monoclinic Ga2O3, F_O (site 3 of 3), 1/18 substitution
functional: PBE
remark: doubtful: it includes the strain energy of another functional's geometry
substitution energy: 0.37 eV

cubic Ba2AgO6I [Fm-3m, no. 225], Te_I, 1/4 substitution
functional: SevenNet-l3i5 (machine-learned potential)
substitution energy: -1.93 eV

zeta′-Au5Sn, Sb_Sn, 1/4 substitution
functional: TPSS
remark: doubtful: it includes the strain energy of another functional's geometry
substitution energy: 0.46 eV

trigonal TiTa3Al2C2 [P3m1, no. 156], Ge_C (next to 6 Ta), 1/8 substitution
functional: LDA
remark: doubtful: it includes the strain energy of another functional's geometry
substitution energy: 5.31 eV

WMoS4 [P-6m2], Cr substituting for W, 1 in 4
functional: r2SCAN+D3(BJ)
remark: doubtful
substitution energy: 0.96 eV

tetragonal InGaN2 [P-4m2, no. 115], Sn_In, -0.5% biaxial strain in the (001) plane (indexed on the ordered cell), 1 in 8
functional: r2SCAN+rVV10
remark: doubtful
substitution energy: 0.81 eV

rhombohedral Y3Sc4N7 [R3m, no. 160], Al_Y (site 3 of 3), 1/9 substitution
functional: r2SCAN
substitution energy: 2.45 eV

MnP-type PtGe, Ga_Ge, 1/16 substitution
functional: rev-vdW-DF2
remark: doubtful: it includes the strain energy of another functional's geometry
substitution energy: -0.63 eV

Pt3NiAl6 [P3m1], Pd substituting for Pt (site 2 of 3), 1 in 9
functional: MACE-MPA-0 (machine-learned potential)
substitution energy: 0.58 eV

Ga4Al4As3Sb5 [P1], Zn substituting for Ga (site 1 of 4), 1 in 8
functional: r2SCAN+D3(BJ)+SOC
remark: doubtful: it includes the strain energy of another functional's geometry
substitution energy: 0.31 eV

triclinic Ga3AlAs2P2 [P1, no. 1], Cd_Ga (site 3 of 3), 1/12 substitution
functional: LDA
remark: doubtful: it includes the strain energy of another functional's geometry
substitution energy: 1.43 eV

hexagonal TaMo3S6Te2 [P-6m2, no. 187], Sb_Te, 1/6 substitution
functional: PET-OMAD-S (machine-learned potential)
remark: doubtful: it includes the strain energy of another functional's geometry
substitution energy: 0.43 eV

rhombohedral Sn2CGe [R3m, no. 160], Nb_Sn (3-fold site), 1/14 substitution
functional: PBEsol
substitution energy: 0.04 eV

monoclinic WGeSi [Cm, no. 8], As_Si (next to 5 Ge and 5 W), 1/12 substitution
functional: PBEsol
substitution energy: 0.98 eV

cubic Mo [Im-3m, no. 229], W_Mo, 1/32 substitution
functional: PET-OMat-S (machine-learned potential)
substitution energy: -0.02 eV

trigonal PtTe2 [P-3m1, no. 164], I_Te, 1/18 substitution
functional: PET-MAD-S 1.6 (machine-learned potential)
remark: doubtful: it includes the strain energy of another functional's geometry
substitution energy: 0.41 eV

tetragonal Hf4CN2 [I-4m2, no. 119], Sn_Hf (4-fold site), 1/20 substitution
functional: r2SCAN
substitution energy: 3.88 eV

t-ZrO2, Nb_Zr, 1/8 substitution
functional: PET-OMat-S+D3(BJ) (machine-learned potential)
substitution energy: 3.47 eV

rhombohedral Zn5SeTe4 [R3m, no. 160], Au_Zn (site 1 of 5), 1/20 substitution
functional: MACE-MPA-0+D3(BJ) (machine-learned potential)
substitution energy: 1.20 eV

hexagonal NbMoS4 [P-6m2, no. 187], As_S (next to 3 Nb), 1/16 substitution
functional: PBE
remark: doubtful: it includes the strain energy of another functional's geometry
substitution energy: 2.06 eV

rhombohedral Li5TlIn [R3m, no. 160], Cd_Tl, 1/4 substitution
functional: LDA
substitution energy: 0.38 eV

cinnabar-type CdTe, P_Te, 1/12 substitution
functional: PET-OMat-S (machine-learned potential)
substitution energy: 1.12 eV

cubic Mg16ScAl12 [I-43m, no. 217], In_Mg (16-fold site), 1/16 substitution
functional: PBEsol
substitution energy: 0.12 eV

Pt2S2SeTe [P3m1], Cl substituting for S (site 2 of 2), 1 in 8
functional: PBE+D3(BJ)
substitution energy: 0.47 eV

Sn7Si [P-43m], P substituting for Si, 1 in 4
functional: PBEsol+D3(BJ)
remark: doubtful: it includes the strain energy of another functional's geometry
substitution energy: 0.19 eV

hexagonal TaSnS2 [P63/mmc, no. 194], Se_S, 1/16 substitution
functional: r2SCAN
substitution energy: 0.60 eV

trigonal Ge3C [P-3m1, no. 164], Sb_Ge (next to 4 Ge), 1/24 substitution
functional: r2SCAN+D3(BJ)
remark: doubtful: it includes the strain energy of another functional's geometry
substitution energy: 1.63 eV

orthorhombic Ta2O5 [Pbam, no. 55], Nb_Ta, 1/8 substitution
functional: PET-OMat-S+D3(BJ) (machine-learned potential)
substitution energy: 1.11 eV

RbZn4As3 [P4/mmm], Ca substituting for Rb, 1 in 4
functional: SevenNet-l3i5 (machine-learned potential)
substitution energy: -0.46 eV

tetragonal Cd2SSe [P4/mmm, no. 123], Cl_S, 1/8 substitution
functional: PET-OMAD-S (machine-learned potential)
substitution energy: -0.82 eV

Ge5Si5C2 [Pm], Ga substituting for Ge (site 2 of 5), 1 in 20
functional: r2SCAN
remark: doubtful
substitution energy: 0.30 eV

rhombohedral YSc4N5 [R-3m, no. 166], O_N (site 1 of 3), 1/15 substitution
functional: RPBE
remark: doubtful: it includes the strain energy of another functional's geometry
substitution energy: -2.92 eV